- monoclinic Ge₃Bi₂S₆ [Cm], substitutional Cl impurity at the S site (Cl_S) (site 3 of 6), 1 in 18: DFT-r2SCAN (remark: doubtful: it includes the strain energy of another functional's geometry) ΔE_sub -0.3 eV
- triclinic Ti₂HfN₃ [P-1]: DFT-HSE06 average DOS within approximately ±0.4 eV of the Fermi level 0.335 states/eV per atom
- hexagonal ZnV₄C₂S [P-6m2], (11-20) surface, 6.0 Å film: DFT-r2SCAN work function φ 4.1 eV
- trigonal ZnHgCd₄S₆ [P3m1], neutral native Cd interstitial (Cdᵢ), 36-atom cell, from the pure elements: DFT-HSE06 (remark: doubtful: it includes the strain energy of another functional's geometry) formation energy 1.9 eV
- tetragonal Zn₄PdPt₂ [I4/mmm], neutral antisite Zn on the Pt sublattice (Zn_Pt), 28-atom cell, from the pure elements: PET-OMAD-S (machine-learned potential) formation energy 1.4 eV
- tetragonal Pt₂Zr₂Sr [I4/mmm]: DFT-PBEsol average DOS within approximately ±0.4 eV of the Fermi level 0.567 states/eV per atom
- monoclinic VTeI [P2₁/m], nanosheet, 2 layers: DFT (LDA) highest spin magnetic moment among all atomic sites 1.871 μB
- cubic RuCs₂Cl₆ [Fm-3m]: PBEsol+SOC net magnetization 0.2 Bohr magnetons per atom
- monoclinic Li₄SeO₅ [C2/c], (001) surface, 7.8 Å film: SevenNet-l3i5 (machine-learned potential) specific surface energy 0.6 J/m^2
- cubic SnZnCoRh [F-43m], substitutional Mn impurity at the Co site (Mn_Co), 12.5% Mn: DFT-PBEsol (remark: doubtful) average DOS within approximately ±0.4 eV of the Fermi level 0.525 states/eV per atom, spin polarization P close to the Fermi level 14.89 %, net spin magnetic moment per cell 1.111 μB, highest spin magnetic moment among all atomic sites 2.972 μB
- wurtzite-stannite ZnCu₂SiSe₄, substitutional Ge impurity at the Zn site (Ge_Zn), 1 in 4: r2SCAN+rVV10 (remark: doubtful: it includes the strain energy of another functional's geometry) ΔE_sub 2.0 eV
- CsTlTaCl6 [P3m1]: DFT-r2SCAN average DOS within approximately ±0.4 eV of the Fermi level 0.782 states/eV per atom, GH 7.06 GPa, E_VRH 17.91 GPa, isotropic Poisson ratio (VRH) 0.268, longitudinal wave velocity of the polycrystalline aggregate 2.195 km/s, vt (polycrystal) 1.236 km/s